DFT results

[DFT (r2SCAN)] diamond cubic Si [Fd-3m], C on Si's site next to interstitial H, charge -1, C3v symmetry, local vibrational mode: the 3rd highest of 4, 2-fold degenerate: vibrational frequency in the harmonic approximation = 657 1/cm, ω_harm (64-site cell, 1 k-point) = 669 1/cm, harmonic LVM frequency ω after D-for-H substitution at the defect = 622 1/cm, harmonic frequency with ¹³C substituted for ¹²C at the defect C atom = 638 1/cm
[r²SCAN+rVV10] a free-standing (001) film of 6 cation layers cut from tetragonal (P42/nmc) HfO2, indexed on a 3.6 × 3.6 × 5.2 Å cell, with 2 NH3 taken up on each face per 25 Å² cell (remark: not checked against measurements; the lowest empty level may be a vacuum state; it may have no barrier to the lower form; sensitive to the arrangement of H; only metastable; the k-mesh can miss a band edge): χ (mean of both faces) = 0.55 eV, calculated energy gap (counting any surface states) = 3.78 eV
[ωB97M-V//ωB97X-D3(BJ)] gaseous Te(iPr)Cl, name: chloro(isopropyl)tellurium: Te 5p component of the MO hosting the attached electron after geometry relaxation of the anion = 69 %, Cl 3p component of the MO hosting the attached electron after geometry relaxation of the anion = 25 %, RMS radius of the excess-electron orbital in the relaxed anion = 2.1 Å
[DFT (PBEsol)] rutile TiO2 supercell (8 formula units) with 4 Sn substituting for Ti, one quasi-random cell, stress-free, space group Cm, the ideal rutile cell's axes a ≤ b, single domain at 0 K and fixed strain (remark: the same calculation in r2SCAN+rVV10 missed its lab check; the cell is polar, so this may be a frozen ferroelectric's response; undoped rutile TiO2 comes out much too soft): εr along c between E = −1 and +1 MV/cm = 45.2, induced polarization P_ind at E = 1 MV/cm (along c, stiffer polarity) = 3.90 μC cm⁻², electrostatic energy density stored under a c-axis field of 1 MV/cm in the stiffer sense = 1.93 J/cm³, polarization change ΔP from 0 to 1 MV/cm along the softer of the ±c directions = 3.93 μC cm⁻², capacitive energy density at a c-axis field of 1 MV/cm (dielectrically softer polarity) = 1.96 J/cm³
[LDA on r²SCAN+rVV10 geometries] 180° DW on (11-20) in wurtzite-type ZnO, the armchair inversion boundary, at -3% biaxial strain across the polar axis (remark: not checked against measurements): wall energy = 263.8 mJ/m², energy barrier for domain-wall motion by one step, per unit area = 216.5 mJ/m²
[r²SCAN+rVV10] Al–Y co-doped polar o-phase ZrO2 (Pca2_1) with Al on 6.25% and Y on 6.25% of cation sites, compensated by vacancies on 3.12% of O sites, stress-free, one quasi-random Zr28Al2Y2O62 cell, single domain, axis 1 the long one and 3 along the polarization as counted from fluorite (remark: not checked against measurements; a more distorted form of the stress-free polar phase is lower): elastic modulus C44 = 73 GPa, elastic modulus C55 = 55 GPa, elastic modulus C66 = 98 GPa
[DFT (r2SCAN)] Mn-doped (10-11)[1-210] symmetric tilt GB in hcp Ru, substituting for Ru 2.3 Å from the boundary plane, one solute atom per 0.66 nm² (remark: this method missed its lab check): segregation energy ΔE_seg from a bulk Ru substitutional site (negative if bound) = -0.07 eV
[HSE06 + transition-state theory with a kT/h prefactor] an O vacancy near the interface of HfO2 on Si(001), 1.1 Å into the amorphous HfO2 from interface 1, the upper (001) face of Si against HfO2, total charge +1, reaction: H in the O vacancy → the vacancy + H on a nearby anion (remark: one path at one site in one model; the products have a lower arrangement; not checked against measurements): log10 of the reverse-reaction rate per second with zero-point vibrational energy correction, 125 °C = 0.1, log10 of the reverse-reaction rate per second with zero-point vibrational energy correction, 400 °C = 5.6